Calculated properties

(101)-oriented α-cristobalite SiO2 with 4.9 × 10¹⁴ surface Si-CH3 groups/cm², C atom (in CHF2; bonded to H and 2 F, and to C of the surface) of reacted CF2 (turned into CHF2 (with H from the slab, on C)), at a coverage of 0.61/nm²
functional: r2SCAN on r2SCAN+rVV10 geometries
remark: other products may be lower
Bader charge of C (ground state): 1.13 e
Bader charge of C (with the core hole, counting its charge): 0.17 e
adsorbate's gain of Bader electrons with the core hole (which overstates the charge transfer): 0.65

HfF4(100) with one added HfF4 unit, ligand transfer F* + BCl3 → Cl* + BFCl2, which hands Cl to the added Hf atom (originally bonded to 6 F), 1.52 nm² cell
functional: HSE06-D3(BJ)//r2SCAN+rVV10
remark: not checked against measurements
energy of the most strongly bound state found (relative to the separated reactants): -1.12 eV
reaction energy (from the most strongly bound state found to the separated products): 0.76 eV

gas-phase dissociative ionization e⁻ + PdCl2(cod) → PdCl(cod) + Cl⁺ + 2 e⁻, cod: 1,5-cyclooctadiene
functional: r2SCAN-D4//ωB97X-D3(BJ)
remark: not checked against measurements
thermochemical threshold energy at 0 K: 16.15 eV

β-Si3N4(0001) surface with 6.0 OH groups and 6.0 NH groups per nm², etch step (*N)2(*NH)Si(OH) + HF(g) + NH3(g) → (*N)2SiF(OH)···*NH2 + NH3(g) (HF adding across the Si-N back bond (to *NH), with NH3 as the proton's relay), cell area 1.50 nm²
functional: r2SCAN+rVV10
remark: a proton is already shared or passed in the adsorbed state; the saddle covers only a later part of the step; the surface is metastable, as it has a lower form
zero-point correction to the activation barrier (from the adsorbed state): 0.03 eV